| Compound | Symmetry | System | Functional | Remark | Result |
|---|---|---|---|---|---|
| hydroxylated anatase TiO2(001), with 4.7 terminal OH per nm², after adsorbing 1.6 HCl per nm² | - | removal of one surface atom as H2O(g), 1.28 nm² cell | HSE06//r2SCAN+rVV10 | not checked against measurements; an upper bound | energy of removal at the most favourable site found, using surface ligands where any are needed 0.64 eV |
| amorphous SiO₂ with 4.1×10¹⁴ OH/cm² | - | reaction O-H* + ZnEt2 → O-ZnEt* + C2H6 (ZnEt2 = diethylzinc) at a full inhibitor layer of (dimethylamino)trimethylsilane (bound by SiMe3(NMe2) + H* → SiC3H9* + C2H7N; 2.8 per nm²), cell footprint 1.45 nm² | r2SCAN+rVV10 | one patch of a glass that a learned potential made; the slab has a lower form | qB(reacting O, TS) from Bader charge analysis -1.51 e; qB(reacting H, TS) from Bader charge analysis 0.48 e; qB(reacting Zn, TS) from Bader charge analysis 0.97 e; qB(reacting C, TS) from Bader charge analysis -0.42 e |
| vapor-phase ligand metathesis of In(CH₃)₃ with SiH₂Cl₂ giving In(CH₃)₂Cl and SiH₂ClCH₃ | - | - | CCSD(T)//ωB97X-D3(BJ) | not checked against measurements | ΔH_rxn at 298 K -73.8 kJ mol⁻¹ |
| reaction SiHF₃* → SiF₃* + H* on Ru/Si-terminated CsCl-type RuSi(110) | - | - | harmonic transition-state theory on r2SCAN+rVV10//rev-vdW-DF2 | the same calculation in rev-vdW-DF2 missed its lab check on barriers; a pose with a barely broken bond is lower; the path may rise further; it probably has a faster way to split; only an estimate, as no saddle converged | log10 k_fwd (s⁻¹) at 200 °C 11.6; log10 k_fwd (s⁻¹) at 300 °C 11.7; log10 k_fwd (s⁻¹) at 400 °C 11.7 |
| Si dangling bond (backed by two Ge and one O) with added H near the interface of HfO2/SiO2 on Si0.75Ge0.25(001) strained to Si | - | d = 0.4 Å from interface 4 into Si₀.₇₅Ge₀.₂₅, lower Si₀.₇₅Ge₀.₂₅(001)/SiO₂ interface | HSE | one site in one model; shallow levels aren't counted; a lower structure may be missing | stable charge from the valence band maximum to the conduction band minimum of Si₀.₇₅Ge₀.₂₅ 0.00 e |
| wurtzite AlN | P63mc | C on N's site, charge -1, no free-carrier scattering, averaged over directions | PBEsol (partly with r2SCAN force constants) + T-matrix and Boltzmann transport | the same calculation in r2SCAN missed its lab check on dopants that give free carriers; the defect's scattering is probably a little low; the change in the bonds probably reaches beyond the atoms calculated | critical defect density nc for a 10% loss of lattice thermal conductivity (LTC) at 300 K 6.8e+19 per cm³ |
| N vacancy in the near-interface region of Si₃N₄ on polar-face Al₀.₂₅Ga₀.₇₅N | - | 4.0 Å inside the a-Si₃N₄ layer, measured from interface 2 with the N-face (0001̄) of Al₀.₂₅Ga₀.₇₅N, site bonded to 3 Si atoms, with the Fermi level at the Al₀.₂₅Ga₀.₇₅N VBM and the N₂ molecule as the chemical-potential reference | HISS | one site in one model; not checked against measurements | formation energy of the +2 charge state -3.03 eV; formation energy of the +1 charge state -1.07 eV; formation energy of the 0 charge state 3.23 eV |
| monoclinic HfO₂ | P2₁/c, no. 14 | Hf-site Y, charge +1, spin 1, about C1 symmetry, nucleus: Y with 7 O at 2.17 to 2.36 Å, part of the defect, 2.36 Å from the atom with the most spin | PBEsol on HSE06 geometries | a lower, rearranged state exists | spin-up minus spin-down electron count in the atom's Voronoi cell 0.000 electrons |
| Si(100)-(2×1), with one H on each dimer atom | - | C atom (in C11H21O2; bonded to H and 2 C) of reacted 2,2,6,6-tetramethyl-3,5-heptanedione (enol) (turned into C11H21O2 (with H from the slab, on Si)), coverage 0.42 per nm² | r2SCAN on r2SCAN+rVV10 geometries | other products may be lower | Bader effective charge of carbon in the ground state 0.19 e; Bader charge on C in the core-hole state, including the charge of the hole -1.25 e; adsorbate Bader electron gain in the core-hole state (overstates charge transfer) 0.11 |
| wurtzite GaN co-doped with Mg (8.33% of cation sites) and Nb (4.17% of cation sites) | - | relaxed lattice parameters and positions (zero stress), one Ga₄₂Mg₄Nb₂N₄₈ SQS, no configurational averaging | r2SCAN+rVV10 | this method missed its lab check | ordinary component of the high-frequency dielectric tensor, E ⊥ c 5.51; ion-clamped dielectric constant parallel to c 5.69 |
| bare hexagonal La2O3(0001) | - | reaction La* + B(CH3)3(g) → [1 B in La's place]* + La(CH3)3(g) at a top La atom (originally bonded to 6 O), 1.20 nm² cell | HSE06-D3(BJ)//r2SCAN+rVV10 | not checked against measurements | energy of reaction for the conversion 5.63 eV |
| the reaction SiCl3N(CH3)2* → N(CH3)2* + SiCl3* on Ni-terminated δ-Ni2Si(100) (axes b < a < c) | - | - | harmonic transition-state theory on optB88-vdW//rev-vdW-DF2 | the same calculation in rev-vdW-DF2 missed its lab check on barriers; DFT didn't follow the whole path | log10 k_fwd (s⁻¹) at 200 °C 3.5; log10 k_fwd (s⁻¹) at 300 °C 5.1; log10 k_fwd (s⁻¹) at 400 °C 6.2; log₁₀(k_−1/s⁻¹), reverse step, per site with θ = 1 for each reacting adsorbate, T = 300 °C 0.7; log10 of the reaction probability per gas-surface collision at 300 °C -1.1 |